Simulation summary

Calculations on an interstitial He atom (He(i)) in L21 ScPd2Ga with r2SCAN meta-GGA yield a change in total cell magnetisation on addition of one helium atom of 0.00 Bohr magnetons. Calculations on an interstitial He atom (He(i)) in orthorhombic Nb1 Rh2 (space group Cmmm) with r2SCAN meta-GGA yield a change in total cell magnetisation on addition of one helium atom of 0.00 Bohr magnetons. Calculations on an interstitial He atom (He(i)) in orthorhombic Nb13 Rh3 (space group Amm2) with r2SCAN meta-GGA yield a change in total cell magnetisation on addition of one helium atom of 0.00 Bohr magnetons. Calculations on an interstitial He atom (He(i)) in cubic Ni7 Ru1 (space group Fm-3m) with r2SCAN meta-GGA yield a change in total cell magnetisation on addition of one helium atom of 0.10 Bohr magnetons.